We ran DFT-r2SCAN on LaRuSn (Pnma) and found that its DOS at EF with SOC is 0.66 per eV per atom. When ScSnO2F (P4mm) is calculated with DFT-r2SCAN, the occupation n_2p per O atom is 5.0, the centre of gravity of the occupied O 2p states with respect to the top of the valence band is -3.24 eV, the occupation n_2p per F atom is 5.6 and the centre of gravity of the occupied F 2p states with respect to the top of the valence band is -4.80 eV. We ran DFT-r2SCAN on Mn5Ir (Amm2) and found that its Drude plasma energy ħΩ_p is 2.17 eV, its Fermi velocity vF (rms) is 1.88 ×10⁵ m/s, its product of electrical resistivity ρ and carrier mean free path λ is 21.8 ×10⁻¹⁶ Ω m², its ωp,min is 1.77 eV, its maximum plasma energy ħω_p is 2.51 eV and its ρλ along the most favorable axis is 17.1 ×10⁻¹⁶ Ω m². When CuAu4ZnAl2 (R-3m) is calculated with DFT-r2SCAN, the density of states at the Fermi energy is 0.22 per eV per atom. When Na2Ba2B10O17(OH)2 (C2) is calculated with DFT-r2SCAN, the bulk modulus is 87 GPa. When Co2ZnC (R-3m) is calculated with DFT-r2SCAN, the average QTAIM charge of Co is 0.40 e, the average QTAIM charge of Zn is 0.12 e and the average QTAIM charge of C is -0.92 e. When KB21H18 (C2) is calculated with r2SCAN shifted to the HSE06 gap, the direct absorption onset at α = 1 μm⁻¹ is 5.44 eV, the calculated absorption edge offset above Eg is 0.01 eV, the direct absorption onset at α = 10 μm⁻¹ is 5.53 eV, the α_direct at λ = 589 nm is 0.00 per μm and the ideal solar cell efficiency for a 0.5 μm thick absorber with direct absorption only is 0.0 %. When PaSe2S (P21/m) is calculated with r2SCAN+rVV10, the main component Vzz of the EFG tensor at S is 1.66 ×10²¹ V/m², the η of the EFG at S is 0.39, the magnitude of the S quadrupole coupling constant is 2.78 MHz and the highest NQR transition frequency for S is 1.43 MHz. We ran r2SCAN with spin–orbit coupling on SnSiO3 (P2/c) and found that its SOC-induced valence-band spin splitting is 0.00 meV, its k-linear spin-splitting coefficient of the valence band is 0.00 eV Å, its spin-orbit-induced spin splitting in the conduction band is 0.00 meV and its spin-splitting strength α in the conduction band is 0.00 eV Å. When LaAsO4 (I41/a) is calculated with r2SCAN shifted to the HSE06 gap, the real part of the refractive index at 589 nm with the electric field perpendicular to c is 1.89 and the index of refraction for c-polarized light (589 nm) is 1.88. We ran DFT-r2SCAN on the 99Ru Mössbauer spectrum of CaNi2RuO6 (R3) and found that its δ(Ru) relative to metallic Ru is 0.04 mm/s, its quadrupolar coupling constant at the Ru nucleus is -0.25 mm/s, its main component Vzz of the EFG tensor at Ru is -3.28 ×10²¹ V/m² and its η of the EFG at Ru is 0.80. When Pd3In2As (Cmcm) is calculated with DFT-r2SCAN, the occupation n_4d per Pd atom is 9.2, the band center ε_4d − EF of occupied Pd states is -3.45 eV, the occupation n_5s per In atom is 1.2, the band center ε_5s − EF of occupied In states is -5.63 eV, the occupation n_5p per In atom is 1.8 and the band center ε_5p − EF of occupied In states is -3.30 eV. We ran DFT-r2SCAN on YbCo6Ge6 (P6/mmm) and found that its max. atomic-sphere spin moment ms is 1.07 μB and its ΔE (lowest non-altermagnetic order minus lowest altermagnetic order) is -25 meV per magnetic atom. When C8H5BF3IO4 (P-1) is calculated with r2SCAN+rVV10, the energy separation between the two highest valence bands is 0.12 eV. When CaCu6Sn2 (P4/mmm) is calculated with DFT-r2SCAN, the interband imaginary permittivity ε″ at 0.5 eV is 50, the interband imaginary permittivity ε″ at 0.75 eV is 48, the interband imaginary permittivity ε″ at 1 eV is 31, the interband imaginary permittivity ε″ at 1.25 eV is 23, the interband imaginary permittivity ε″ at 1.5 eV is 17 and the interband imaginary permittivity ε″ at 2 eV is 15. We ran DFT-r2SCAN on CaNi2Zn5 (Immm) and found that its abs. cross section per particle volume (small sphere in water, 400–700 nm) is 19 μm²/μm³ and its abs. cross section per particle volume (small sphere in water, 700–1350 nm) is 3.3 μm²/μm³.